Within r2SCAN on HSE06 geometries, Au on Ga's site in zinc-blende GaAs (space group F-43m) (charge 0, spin 1, about C3v symmetry, nucleus: As with 3 Ga at 2.43 to 2.46 Å and 1 Au at 2.53 Å, 2.53 Å from the atom with the most spin, mean of 3 alike) (remark: the ground state is unsure; sensitive to the k-mesh; the isotropic part lacks core polarization; in a test radical the isotropic part was over 25% off the all-electron value) is found to have an isotropic ⁷⁵As hyperfine coupling a of 62.8 MHz and an axial ⁷⁵As hyperfine coupling b (A∥ = a + 2b) of 38.6 MHz.